Q: What does EAM (force field) give for PtAg (space group No. 156) (SL with (m, n) = (4, 4))?
A: The mean atomic volume is 16 Å^3/atom.